- AlN:C (P63mc, [C] = 1.3×10²¹ cm⁻³, 2.78% of Al sites), periodic array of neutral dopants, undoped r2SCAN lattice, site symmetry m, no SOC: HSE06 on r2SCAN geometries (remark: not checked against measurements) computed mean energy of the majority-spin C p level in the gap (above the valence band edge) 2.80 eV, computed bottom of the majority-spin C p level in the gap (above the valence band edge) 2.71 eV, computed top of the majority-spin C p level in the gap (above the valence band edge) 2.86 eV, filling of the majority-spin C p level in the gap 100 %, share on C of the majority-spin C p level in the gap 50 %